Simulation summary

clean tungsten (110) versus OH-terminated amorphous SiO2 (4.1 OH/nm²), initial uptake of HfI4 after the inhibitor aniline (100 Pa; a full layer wherever it stays), precursor pressure of 10 Pa / transition-state theory on rev-vdW-DF2//r2SCAN+rVV10 (no better than guessing on published processes) (remark: this method missed its lab check on sticking probabilities; first steps on ideal surfaces, not a film's selectivity; one patch of a glass that a learned potential made; the reference surface relaxed to a lower form; the slab has a lower form; this approach missed its lab check on selectivity; uptake on W(110) may be too high) / decadic logarithm of the uptake rate ratio r(W(110))/r(SiO2) at 150 °C 0.0 / decadic logarithm of the uptake rate ratio r(W(110))/r(SiO2) at 250 °C 0.0 / decadic logarithm of the uptake rate ratio r(W(110))/r(SiO2) at 350 °C 0.2